r²SCAN run on Rb2MnS2 (Ibam), substitutional bismuth impurity at the manganese site, 1 out of 6 (remark: not the ground state) finished: total magnetic moment per cell = 26 Bohr magnetons, maximum site-projected spin moment = 4.228 Bohr magnetons
rev-vdW-DF2 run on Sc2Ge2S5 (P-3m1), two-dimensional (2D) nanosheet, 1-layer finished: calculated E_g (direct) = 1.060 eV
r²SCAN run on Co2Al5 (P63/mmc), neutral Al-on-Co antisite (6-fold site), 28-atom cell, Co-rich finished: energy of formation = 4.35 eV
LAK run on (11-20) wurtzite boron monophosphide surface, 11.2 Å thick film (remark: doubtful: it includes the strain energy of another functional's geometry) finished: E_surf = 1.71 J/m²
PBEsol run on (001) rutile-type ruthenium oxide surface, 7.7 Å thick film finished: work function Φ = 4.37 eV [measured: RuO2 (P42/mnm): work function 5 eV]
r²SCAN run on TiNbN2 (P-6m2), (11-20) surface, 5.8 Å film finished: electronic density of states near the Fermi level (within about 0.2 eV) = 0.558 states/eV per atom
PBE run on 4H-zinc(II) sulfide, substitutional arsenic impurity at the sulfur site (site 2 of 2), 1 out of 16 (remark: doubtful: the moment doesn't fit the electron count, so bands are partly filled on this k-mesh) finished: total magnetic moment per cell = 0.556 Bohr magnetons, maximum site-projected spin moment = 0.274 Bohr magnetons
PBE run on titania (TiO2) (P3121) finished: cell parameter a = 5.749 angstrom, c-axis lattice parameter = 6.317 angstrom
PET-MAD-S 1.6+D3(BJ) (machine-learned potential) run on WSSe (P-3m1) finished: formation enthalpy = -0.81 eV atom⁻¹
HSE06@PBE run on scheelite-type PbWO4 (I41/a), (001) surface, 9.2 Å film finished: ionization potential (IP) = 8.15 eV
PBEsol run on ditantalum carbide (Ta2C) (Pbcn) finished: electronic density of states near the Fermi level (within about 0.4 eV) = 0.362 states/eV per atom
r²SCAN run on niobium monophosphide (NbP) (I41md), (110)-oriented surface, 7.0 Å thick film finished: E_surf = 2.28 J/m²
HSE06 run on ordered Si0.5Ge0.5O2 (C2221) (remark: doubtful: it includes the strain energy of another functional's geometry) finished: formation energy referenced to the P41212 phases of SiO2 and GeO2 = 14.72 meV per atom
rev-vdW-DF2 run on Pt5Pd3 (P2/m) (remark: doubtful) finished: electronic density of states near the Fermi level (within about 0.4 eV) = 1.470 states/eV per atom
rev-vdW-DF2 run on Sn4AsS2Cl (Pm) finished: volume per atom = 26.1 Å³/atom
RPBE run on tin(II) fluoride (SnF2) (P41212), (001)-oriented surface, 19.3 Å thick film finished: ionization potential (IP) = 5.84 eV